Simulation summary

crystal, space group, functional, incompressibility [GPa]
Al3Ga2As4Sb, R3m, MACE-MPA-0 (machine-learned potential), 68
Ta3C2N, R32, PBEsol, 327